DFT results

inverse perovskite Ba3PbO (Pm-3m) | PBE | calculated density: 6.297 g/cm3
chalcopyrite-type ZnGeP2 | PBEsol | calculated density: 4.195 g/cm3 | average distance from each atom to its closest neighbor: 2.341 Å | length of lattice vector a: 5.432 Å | unit-cell parameter c: 10.73 Å | mean interatomic distance between zinc and its 4 nearest neighbouring atoms: 2.346 Å [lab value: density = 4.162 g/cm³ (single crystal), a = 5.465 Å]